Simulation summary

At the HSE level, ZnCd<sub>4</sub>O<sub>5</sub> in Cmc2<sub>1</sub> (temperature: 300) shows a HSE06 lattice thermal conductivity κ<sub>lat</sub> in the c direction at room temperature from the phonon Boltzmann equation of 11.19 W/m·K.
According to HSE, Sr2P2Se6 in P21/c (temperature: 300) has a HSE06 lattice thermal conductivity κ<sub>lat</sub> in the c direction at room temperature from the phonon Boltzmann equation of 1.07 W/m·K.
At the HSE level, Al<sub>4</sub>SrO<sub>7</sub> in C2/c (temperature: 300) shows a HSE06 lattice thermal conductivity κ<sub>lat</sub> in the c direction at room temperature from the phonon Boltzmann equation of 10.41 W/m·K.
At the HSE level, Mg<sub>2</sub>AsN<sub>3</sub> in Cmc2<sub>1</sub> (temperature: 300) shows a HSE06 lattice thermal conductivity κ<sub>lat</sub> in the c direction at room temperature from the phonon Boltzmann equation of 50.98 W/m·K.
At the HSE06+D3 level, InSCl in P2<sub>1</sub>/c (temperature: 300) shows a HSE06 lattice thermal conductivity κ<sub>lat</sub> in the c direction at room temperature from the phonon Boltzmann equation of 0.88 W/m·K.
At the HSE level, SrMgC<sub>2</sub>O<sub>6</sub> in R-3 (temperature: 300) shows a HSE06 lattice thermal conductivity κ<sub>lat</sub> in the c direction at room temperature from the phonon Boltzmann equation of 2.45 W/m·K.
In experiments on Ga2Te3 (F-43m), the thermal conductivity is 0.5 W/(m K) (lowest value, nearly temperature independent). At the HSE level, Ga<sub>2</sub>Te<sub>3</sub> in Cc (temperature: 300) shows a HSE06 lattice thermal conductivity κ<sub>lat</sub> in the c direction at room temperature from the phonon Boltzmann equation of 3.47 W/m·K.
At the HSE level, Ti<sub>2</sub>PbO<sub>6</sub> in Pbcn (temperature: 300) shows a HSE06 lattice thermal conductivity κ<sub>lat</sub> in the c direction at room temperature from the phonon Boltzmann equation of 4.56 W/m·K.
Experimentally, ZnO (P63mc) has a thermal conductivity of 54 W/(m K) (single crystal, along c, 300 K). According to HSE, B3 ZnO (temperature: 300) has a HSE06 lattice thermal conductivity κ<sub>lat</sub> in the c direction at room temperature from the phonon Boltzmann equation of 59.70 W/m·K.
At the HSE level, AgCuHgSnTe4 in I-4 (temperature: 300) shows a HSE06 lattice thermal conductivity κ<sub>lat</sub> in the c direction at room temperature from the phonon Boltzmann equation of 1.60 W/m·K.
According to HSE, ilmenite NaSbO<sub>3</sub> in R-3 (temperature: 300) has a HSE06 lattice thermal conductivity κ<sub>lat</sub> in the c direction at room temperature from the phonon Boltzmann equation of 3.14 W/m·K.
According to HSE, metamunirite (VNaO<sub>3</sub>) (temperature: 300) has a HSE06 lattice thermal conductivity κ<sub>lat</sub> in the c direction at room temperature from the phonon Boltzmann equation of 0.79 W/m·K.
At the HSE level, MgZnS2 in Pna21 (temperature: 300) shows a HSE06 lattice thermal conductivity κ<sub>lat</sub> in the c direction at room temperature from the phonon Boltzmann equation of 13.65 W/m·K.
According to HSE, Cd3ZnTe4 in I-42m (temperature: 300) has a HSE06 lattice thermal conductivity κ<sub>lat</sub> in the c direction at room temperature from the phonon Boltzmann equation of 4.99 W/m·K.
At the HSE level, Zn<sub>2</sub>GeSiP<sub>4</sub> in I-4 (temperature: 300) shows a HSE06 lattice thermal conductivity κ<sub>lat</sub> in the c direction at room temperature from the phonon Boltzmann equation of 29.70 W/m·K.
At the HSE level, farringtonite Mg<sub>3</sub>P<sub>2</sub>O<sub>8</sub> in P2<sub>1</sub>/c (temperature: 300) shows a HSE06 lattice thermal conductivity κ<sub>lat</sub> in the c direction at room temperature from the phonon Boltzmann equation of 7.54 W/m·K.